At the GGA-PBEsol level, tetragonal HgLiAgSiTe4 (I-4) shows a calculated lowest direct band-gap energy E_dir of 0.466 eV.
According to HSE, tetragonal potassium aluminum gallium telluride K2AlGaTe4 (I-42m) has a calculated lowest direct band-gap energy E_dir of 2.072 eV, a hole eff. mass (directional harmonic avg.) of 0.587 m_e, an arithmetic mean of the Voigt and Reuss shear moduli of 11.76 GPa, an isotropic Young's modulus in the Voigt–Reuss–Hill (VRH) scheme of 29.16 GPa, an elastic stiffness constant C11 of 29.70 GPa and an elastic stiffness constant C12 of 12.26 GPa.